Computed values

Crystal & Space group & System & Method & Result \\
\hline
ZrHf$_{4}$C$_{5}$ & I4/m, No. 87 & dilute Na dopant & DFT-r2SCAN & heat of solution of Na 4.89 eV; heat of solution of Na at saturation 4.89 eV; change of volume by one atom of Na 12.7 Å³ \\
Ga$_{2}$Nb$_{3}$ & P4/mbm, No. 127 & dilute Na dopant & DFT-r2SCAN & heat of solution of Na 2.20 eV; heat of solution of Na at saturation 2.25 eV; change of volume by one atom of Na 5.0 Å³; binding energy of Na with a vacancy 0.59 eV \\
Ti$_{2}$Si & I4/mcm, No. 140 & dilute Na dopant & DFT-r2SCAN & heat of solution of Na 3.62 eV; heat of solution of Na at saturation 3.62 eV; change of volume by one atom of Na 9.4 Å³ \\